Formula & Symmetry & Method & Result \\
\hline
Al₃RhSc₂ & #194 & r²SCAN & C11 216 GPa; C12 59.1 GPa; C13 68.9 GPa; C33 251 GPa; C44 97.5 GPa \\
ZrV4Mo5 & P4/mmm & r²SCAN & C11 335 GPa; C12 158 GPa; C13 147 GPa; C33 317 GPa; C44 26.1 GPa; C66 20.3 GPa \\
FeCuNa₂F₇ & #9 & r2SCAN+U & C46 0.2 GPa \\
C₄H₁₄Br₄N₂Sn & #14 & r2SCAN+rVV10 & C11 27.1 GPa; C12 10.1 GPa; C13 4.9 GPa; C22 14.9 GPa; C23 6.7 GPa; C33 25.1 GPa \\
Au₄AgLa₅ & #123 & r²SCAN & C11 91.8 GPa; C12 55.2 GPa; C13 55.1 GPa; C33 93.4 GPa; C44 19.7 GPa; C66 20.0 GPa \\
NbTiLaGe₂ & #119 & r²SCAN & C11 141 GPa; C12 99.9 GPa; C13 67.5 GPa; C33 190 GPa; C44 80.9 GPa; C66 65.8 GPa \\
AlAu₅Pd₆ & #71 & r²SCAN & C44 85.6 GPa; C55 23.8 GPa; C66 71.1 GPa \\
Ru₂CoCaB₂ & #65 & r²SCAN & C11 323 GPa; C12 115 GPa; C13 83.9 GPa; C22 314 GPa; C23 113 GPa; C33 332 GPa \\
AuPtPd₂Ba₈ & #10 & r²SCAN & C55 12.6 GPa; C66 9.5 GPa; C15 -0.4 GPa; C25 0.3 GPa; C35 -0.2 GPa; C46 0.6 GPa \\
Ni₃C & #167 & r²SCAN & C11 302 GPa; C12 184 GPa; C13 169 GPa; C33 304 GPa; C44 95.3 GPa; C14 -22.8 GPa \\
LaNiCu2Zn & Imm2 & r²SCAN & C11 125 GPa; C12 60.8 GPa; C13 90.0 GPa; C22 127 GPa; C23 87.9 GPa; C33 130 GPa \\
C₂H₄CuN₈O₂ & #2 & r2SCAN+rVV10 & C45 -3.5 GPa; C46 2.7 GPa; C56 0.0 GPa \\
InCuBaF₇ & #15 & r²SCAN & C44 26.0 GPa; C55 27.9 GPa; C66 31.1 GPa; C15 -8.8 GPa; C25 -6.5 GPa; C35 -11.4 GPa \\
AgSr₆Ba₂ & #225 & r²SCAN & C11 16.9 GPa; C12 10.1 GPa; C44 8.5 GPa \\
CuRh₄Sr₂Sb₃ & #115 & r²SCAN & C11 141 GPa; C12 72.5 GPa; C13 102 GPa; C33 147 GPa; C44 41.2 GPa; C66 32.3 GPa \\
BaTeO₃ & #11 & r²SCAN & C46 8.5 GPa \\